First-principles data

| Crystal | Symmetry | Case | Method | Ionization potential (IP) [eV] |
|---|---|---|---|---|
| SiSb2Te4 | R-3m | 2D sheet, 1-layer-thick film | r2SCAN+rVV10 | 4.77 |
| Ca2MoN3 | P-1 | (100) surface plane, 9.8 Å thick film | DFT-r2SCAN | 2.66 |